DFT (r2SCAN) run on tetragonal Ba₂Ag₂In (space group P4/mbm) finished: EFG Vzz (In) = 4.69 ×10²¹ V/m², asymmetry parameter of the electric field gradient at In = 0.00, In quadrupolar coupling constant CQ (absolute value) = 87.5 MHz, maximum indium nuclear quadrupole resonance (NQR) frequency = 14.6 MHz